Calculated properties

formula  symmetry  theory  remark  ΔE$_f$ [eV per atom]
Be3Zn2S3Se2  R3m  mBEEF  -  -0.88
RbKO6  C2/m  MACE-MPA-0 (machine-learned potential)  doubtful: it relaxed to a cell whose proportions differ from the given one's by over 8%  -0.87
LiIn$_2$PS$_2$  I$\bar{4}$m2, #119  DFT (LDA)  doubtful: it includes the strain energy of another functional's geometry  -0.74
HfTiSe2Te2  P2/m  HSE06+D3(BJ)  -  -1.14